First-principles data

Task: estimate the LDA result for a film, in (110) orientation, of TlI (thallous iodide) (~15 Å thick, outermost Tl replaced by In).
Answer: ionization potential (IP) 5.19 eV

Task: estimate the r2SCAN+D3(BJ) result for the (112̄0) facet of ScAlO₃ (scandium orthoaluminate) (space group R3c, No. 161) (7.7 Å thick layer).
Answer: ionization potential (IP) 6.84 eV

Q: What does PBE give for the (11-20) surface of GeSi3 (space group R3m) (7.8 Å film, hydrogen-capped)?
A: The ionization potential (IP) is 4.70 eV.

Task: estimate the LDA result for a sheet of CdCl2 (space group R-3m) (2 layers).
Answer: ionization potential (IP) 8.08 eV